[HSE06 on r²SCAN+rVV10 geometries] wurtzite Zn0.67Mg0.33O with Zr on 2.08% of the cation sites and compensating vacancies on 2.08% of the cation sites, stress-free, one quasi-random Zn30Mg16ZrO48 cell, lowest unconstrained path found for polarization reversal in 48 formula units (remark: not checked against measurements): switching barrier = 38.7 meV per formula unit
[DFT-LDA] Al:ZrO2 (polar Pca2_1, 12.5% cation substitution, dopants clustered on adjacent sites, compensating vacancies on 3.12% of O sites), Zr28Al4O62 cell, zero applied stress, homogeneous P reversal with polar → spacer and spacer → polar layer transformation (remark: not checked against measurements): switching barrier = 40.9 meV per formula unit, energy of the reversed state relative to the start, with the dopants left in place = 31.4 meV per formula unit, spontaneous polarization (half the charge switched along c) = 45.3 μC/cm²
[HSE06 on r²SCAN+rVV10 geometries] charge-compensated Al/Si co-doped polar orthorhombic ZrO2 (Pca2_1) with Al on 6.25% and Si on 3.12% of cation sites and vacancies on 1.56% of O sites, zero stress, single Zr29Al2SiO63 SQS, homogeneous polarization switching via Pbcm, O ions crossing the cation planes (remark: not checked against measurements; the polar phase is strongly distorted): switching barrier = 167.3 meV per formula unit
[r²SCAN+rVV10] polar orthorhombic (Pca21) ZrO2 with In on 6.25% of the cation sites and compensating vacancies on 1.56% of the O sites, (001) film at -2% biaxial strain, one quasi-random Zr30In2O63 cell, uniform polarization reversal through the tetragonal structure (remark: not checked against measurements): switching barrier = 30.7 meV per formula unit, energy of the reversed state relative to the start, with the dopants left in place = -1.1 meV per formula unit, spontaneous polarization (half the charge switched along c) = 55.6 μC/cm²
[GGA-PBEsol] gadolinium-doped HfO2 in the polar Pca2_1 phase, Gd on 12.5% of cation sites with compensating V_O on 3.12% of O sites, biaxially strained (0%) (001) film, single Hf28Gd4O62 SQS, coherent polarization reversal, O-crossing path through Pbcm (cation planes traversed) (remark: not checked against measurements): switching barrier = 176.0 meV per formula unit, energy of the reversed state relative to the start, with the dopants left in place = 24.6 meV per formula unit, spontaneous polarization (half the charge switched along c) = 69.3 μC/cm²
[DFT-LDA] calcium-doped HfO2 in the polar Pca2_1 phase, Ca on 6.25% of cation sites with compensating V_O on 3.12% of O sites, biaxially strained (0%) (001) film, single Hf30Ca2O62 SQS, coherent polarization reversal, O-crossing path through Pbcm (cation planes traversed) (remark: not checked against measurements): switching barrier = 156.2 meV per formula unit, energy of the reversed state relative to the start, with the dopants left in place = -0.1 meV per formula unit, spontaneous polarization (half the charge switched along c) = 64.4 μC/cm²
[GGA-PBEsol] polar orthorhombic (Pca21) Hf0.5Zr0.5O2 with Sr on 3.12% of the cation sites and compensating vacancies on 1.56% of the O sites, (001) film at +1% biaxial strain, one quasi-random Zr16Hf15SrO63 cell, lowest unconstrained path found for polarization reversal in 32 formula units (remark: not checked against measurements): switching barrier = 26.3 meV per formula unit
[HSE06 on r²SCAN+rVV10 geometries] wurtzite Zn0.67Mg0.33O with tin substituted on 4.17% of cation sites and a compensating cation-vacancy concentration of 4.17% of cation sites, zero stress, single Zn28Mg16Sn2O48 SQS, lowest-energy unconstrained switching path found, 48 f.u. reversed (remark: not checked against measurements): switching barrier = 22.5 meV per formula unit
[HSE06 on r²SCAN+rVV10 geometries] Al,W-codoped polar orthorhombic ZrO2 (Pca2₁) with 6.25% Al and 3.12% W on the cation sites, stress-free, one SQS (Zr29Al2WO64), homogeneous switching, polar layers become spacers and spacers become polar (remark: not checked against measurements): switching barrier = 17.4 meV per formula unit
[GGA-PBEsol] Ca,Nb-codoped polar orthorhombic HfO2 (Pca2₁) with 3.12% Ca and 6.25% Nb on the cation sites, zero stress, single Hf29Nb2CaO64 SQS, homogeneous polarization switching via Pbcm, O ions crossing the cation planes (remark: not checked against measurements): switching barrier = 159.1 meV per formula unit, energy of the reversed state relative to the start, with the dopants left in place = -0.6 meV per formula unit, spontaneous polarization (half the charge switched along c) = 67.5 μC/cm²
[DFT-LDA] (Ca, Hf)-codoped w-AlN with Ca on 8.33% and Hf on 8.33% of cation sites, film orientation (0001), +3% biaxial strain, single quasi-random Al40Ca4Hf4N48 supercell, lowest unconstrained path located for switching 48 formula units (remark: not checked against measurements): switching barrier = 58.6 meV per formula unit
[GGA-PBEsol] Hf0.5Zr0.5O2, polar orthorhombic phase (Pca21), biaxially strained (-1%) (011) film, single Hf16Zr16O64 SQS, coherent polarization reversal through the tetragonal structure (remark: not checked against measurements): switching barrier = 58.0 meV per formula unit, spontaneous polarization (half the charge switched along c) = 56.6 μC/cm²
[GGA-PBEsol] strontium-doped Hf0.5Zr0.5O2 in the polar Pca2_1 phase, Sr on 6.25% of cation sites with compensating V_O on 3.12% of O sites, (001)-oriented film at -2% epitaxial strain, biaxial, one Hf15Zr15Sr2O62 special quasirandom structure, uniform switching in which polar layers become spacers and vice versa (remark: not checked against measurements): switching barrier = 67.1 meV per formula unit, energy of the reversed state relative to the start, with the dopants left in place = 65.1 meV per formula unit, spontaneous polarization (half the charge switched along c) = 51.8 μC/cm²
[r²SCAN+rVV10] magnesium-doped ZrO2 in the polar Pca2_1 phase, Mg on 6.25% of cation sites with compensating V_O on 3.12% of O sites, (001)-oriented film at +2% epitaxial strain, biaxial, one Zr30Mg2O62 special quasirandom structure, uniform switching in which polar layers become spacers and vice versa (remark: not checked against measurements; the path passes a structure below both polar states): switching barrier = 21.1 meV per formula unit
[r²SCAN] polar orthorhombic (Pca21) Hf0.5Zr0.5O2 with uncompensated vacancies on 1.56% of the O sites, (111) film at -2% biaxial strain, one quasi-random Hf16Zr16O63 cell, uniform polarization reversal with the polar and spacer layers swapping roles (remark: not checked against measurements): switching barrier = 43.6 meV per formula unit, energy of the reversed state relative to the start, with the dopants left in place = 9.9 meV per formula unit, spontaneous polarization (half the charge switched along c) = 55.7 μC/cm²
[HSE06 on r²SCAN+rVV10 geometries] europium-doped ZrO2 in the polar Pca2_1 phase, Eu on 6.25% of cation sites with compensating V_O on 1.56% of O sites, zero external stress, single Zr30Eu2O63 SQS cell, concerted ferroelectric switching via tetragonal geometry (remark: not checked against measurements): switching barrier = 27.8 meV per formula unit
[r²SCAN+rVV10] chromium-doped Hf0.5Zr0.5O2 in the polar Pca2_1 phase, Cr on 18.8% of cation sites with compensating V_O on 4.69% of O sites, zero stress, single Hf13Zr13Cr6O61 SQS, homogeneous polarization switching via Pbcm, O ions crossing the cation planes (remark: not checked against measurements; an electronic state is unsure): switching barrier = 193.6 meV per formula unit, energy of the reversed state relative to the start, with the dopants left in place = 23.9 meV per formula unit, spontaneous polarization (half the charge switched along c) = 80.7 μC/cm²
[r²SCAN] wurtzite AlN with C on 2.08% of the anion sites and O on 2.08% of the anion sites, stress-free, Al48CN46O cell, uniform polarization reversal through the layered hexagonal structure (remark: not checked against measurements): switching barrier = 222.9 meV per formula unit, energy of the reversed state relative to the start, with the dopants left in place = 0.0 meV per formula unit, spontaneous polarization (half the charge switched along c) = 129.4 μC/cm²
[GGA-PBEsol] wurtzite Al0.75Sc0.25N with hafnium substituted on 6.25% of cation sites and a compensating cation-vacancy concentration of 2.08% of cation sites, film orientation (0001), +1% biaxial strain, single quasi-random Al32Sc12Hf3N48 supercell, lowest unconstrained path located for switching 48 formula units (remark: not checked against measurements): switching barrier = 37.9 meV per formula unit
[GGA-PBEsol] (Ca, Zr)-codoped w-GaN with Ca on 8.33% and Zr on 8.33% of cation sites, (0001) epitaxial film, biaxial strain of -2%, alloy modelled by one Ga40Ca4Zr4N48 SQS, spatially uniform P reversal passing through hexagonal BN-like layers (remark: not checked against measurements): switching barrier = 502.0 meV per formula unit, energy of the reversed state relative to the start, with the dopants left in place = 13.3 meV per formula unit, spontaneous polarization (half the charge switched along c) = 131.9 μC/cm²
[GGA-PBEsol] erbium-doped Hf0.5Zr0.5O2 in the polar Pca2_1 phase, Er on 6.25% of cation sites with compensating V_O on 1.56% of O sites, (001)-oriented film at +2% epitaxial strain, biaxial, one Hf15Zr15Er2O63 special quasirandom structure, uniform switching in which polar layers become spacers and vice versa (remark: not checked against measurements; probably an upper bound): switching barrier = 13.9 meV per formula unit
[r²SCAN+rVV10] polar orthorhombic (Pca21) Hf0.25Zr0.75O2 with Ca on 6.25% of the cation sites and compensating vacancies on 3.12% of the O sites, stress-free, one quasi-random Zr23Hf7Ca2O62 cell, uniform polarization reversal with oxygen crossing the cation planes, through Pbcm (remark: not checked against measurements): switching barrier = 133.7 meV per formula unit, energy of the reversed state relative to the start, with the dopants left in place = 0.3 meV per formula unit, spontaneous polarization (half the charge switched along c) = 63.9 μC/cm²
[GGA-PBEsol] barium-doped Hf0.5Zr0.5O2 in the polar Pca2_1 phase, Ba on 3.12% of cation sites with compensating V_O on 1.56% of O sites, biaxially strained (+3%) (111) film, single Zr16Hf15BaO63 SQS, coherent polarization reversal, O-crossing path through Pbcm (cation planes traversed) (remark: not checked against measurements): switching barrier = 160.8 meV per formula unit, energy of the reversed state relative to the start, with the dopants left in place = 0.9 meV per formula unit, spontaneous polarization (half the charge switched along c) = 72.2 μC/cm²